Simulation summary

Calculations on a 5-layer stack of WSe2 in AbA BaB AbA BaB AbA stacking (sites lettered from the bottom, anions in capitals) with HSE06 on r2SCAN+rVV10 geometries (remark: not checked against measurements) yield a calculated Eg of 1.61 eV.
Calculations on a Si atom (bonded to 2 H and 2 N, and to 2 Ru of the surface) of intact adsorbed SiH2(NMe2)2 on clean RuAl(110) (coverage 1.00 per nm²) with PBEsol ΔSCF on r2SCAN+rVV10 geometries (remark: not checked against measurements; at best metastable, as a reacted form is lower) yield a core-level Si 2p3/2 binding-energy shift (relative to Si bonded to 2 H and 2 N in gaseous SiH2(NMe2)2, after adding the adsorbate-free surface's work function) of -1.48 eV.
Calculations on the elementary step cyclo[CCCHCHCHCH]* → cyclo[CCCCHCHCH]* + H* on the Ir(211) surface with rev-vdW-DF2 (remark: not checked against measurements) yield a surface reaction energy ΔE, each adsorbate in its own cell of -0.13 eV.
Calculations on a Zn atom (neighbours O at 1.86, 1.92 and 2.14 Å; H at 1.70 Å; nearest metal In at 2.97 Å; 1.7 Å from the defect) at an O vacancy holding one H (charge +1; as H on metal; the missing O was bonded to 1 In and 3 Zn; nearest metals Zn at 1.8 Å, Zn at 2.0 Å, In at 2.2 Å, Zn at 2.6 Å and Ga at 3.3 Å) in non-crystalline InGaZnO4 with r²SCAN (remark: such values missed their lab check; a learned potential made the glass) yield a QCC C_Q for Zn-67 of 28.4 MHz and a quadrupolar asymmetry of 0.34.
Calculations on the reaction N-H* + MoO2Cl2 → N-MoO2Cl* + HCl at a full inhibitor layer of butyltrihydroxysilane (bound by Si(nBu)(OH)3 + NH2* → SiC4H11O3* + NH3; 3.4 per nm²), less one molecule per cell, on amorphous Si3N4 surface with 4.3 NH2 nm⁻² and 4.3 NH nm⁻² (1.16 nm² cell) with HSE06-D3(BJ)//r2SCAN+rVV10 (remark: not checked against measurements; its edge-sharing tetrahedra may be unusually reactive; one patch of a glass that a learned potential made; the reference layer relaxed to a lower form; the separated products may be too high; the slab has a lower form) yield an energy of the separated products relative to the separated reactants of -0.19 eV.
With DD-PBE0 on HSE06 geometries, we obtain for an interstitial carbon atom neighboring substitutional gold in silicon (charge -2, spin 1/2, about Cs symmetry, nucleus: Si with 4 Si at 2.34 to 2.36 Å, 3.23 Å from the atom with the most spin, mean of 2 alike) (remark: another electronic state than HSE06's; the isotropic part lacks core polarization) a ²⁹Si isotropic hyperfine coupling constant of -5.25 MHz and a silicon-29 dipolar hyperfine coupling constant (A∥ − A_iso)/2 of -0.97 MHz.
Calculations on one Ag atom on free-standing monolayer 1H-MoSe2 with O in place of one Se of the upper face (where it lands from above) with r2SCAN+rVV10 yield a Bader charge of Ag of 0.29 e, a m_Hirshfeld(Ag) of 0.44 μ_B, a net spin magnetization of 1 μ_B, a nearest-neighbour Ag–O distance of 2.42 Å and a nearest-neighbour Ag–Se distance of 2.89 Å.
With r2SCAN+rVV10, we obtain for the reaction Et* → CH2=CH2* + H* (ligand's decomposition on a metal; following C2H6 → Et* + H) on pristine Mo(110) surface (1.12 nm² cell) (remark: not checked against measurements) a ΔE_rxn of -0.06 eV and a ΔEr to the product at the lowest-energy site found of -0.64 eV.